According to r2SCAN, InP(001) surface [#136] (6.2 Å film) has a surface energy of 0.74 J/m2. When InP (F-43m) is measured, the surface energy is 0.86 J/m² ((110) face, fracture surface energy). At the r2SCAN level, La2PtAs2(10-10) surface [#194] (7.5 Å film) shows a surface energy of 1.29 J/m2. According to BEEF-vdW, the (001) surface of AlVO4 [C2/m] (12.1 Å film) (remark: doubtful: it includes the strain energy of another functional's geometry) has a surface energy of 0.36 J/m2. According to HSE06, the (11-20) surface of Cd3ZnS2Te2 [P3m1] (10.7 Å film) has a surface energy of 0.21 J/m2.